DFT results

Compound	Space group	System	Functional	Result
PtCu3	Pm-3m	-	BEEF-vdW	average volume per atom 13.3 A^3/atom
perovskite Ti3AlC	-	-	r2SCAN meta-GGA	lowest zone-center optical phonon frequency (negative if imaginary) 222.5 1/cm
cubic InNbCu4	F-43m, #216	-	MS0	formation energy from the elements 0.06 eV per atom
monoclinic ScSbSe3	P2_1/m, #11	-	rVV10	average volume per atom 27.1 A^3/atom
MgCu2SnTe4	I-4	-	DFT (PBEsol)	lowest zone-center optical phonon frequency (negative if imaginary) 48.10 1/cm; average κL at 300 K 5.712 W/mK; 300 K lattice thermal conductivity (LTC) transverse to the c axis 5.779 W/mK; lattice thermal conductivity parallel to c (300 K) 5.577 W/mK; direction-averaged lattice contribution to the thermal conductivity at 300 K with every element isotopically pure 5.811 W/mK
monoclinic LaSc2F3At6	Cm, #8	-	BEEF-vdW	average electron effective mass 1.16 m₀
chalcopyrite ZnSiN2	-	+2% biaxial strain parallel to (110)	PET-OMat-S (machine-learned potential)	lowest zone-center optical phonon frequency (negative if imaginary) 160.8 1/cm
TaRuCoZn	F-43m	-	DFT (PBEsol)	mean density of states in a window of roughly ±0.2 eV centred on EF 0.159 states/eV per atom; average vF 3.589 10⁵ m/s; Hill-averaged shear modulus GH 100.6 GPa; E_VRH 264.9 GPa; single-crystal elastic constant C11 344.9 GPa; single-crystal elastic constant C12 189.1 GPa